Computed values

Crystal  Symmetry  Case  Method  Maximum atomic displacement in the host lattice [angstrom]
BaAgSi  Immm  neutral antisite silicon on the silver sublattice, 24-atom supercell  DFT-r2SCAN  0.139
La4Pt3Au  Pmm2  neutral interstitial lanthanum, 32-atom supercell  DFT-r2SCAN  2.213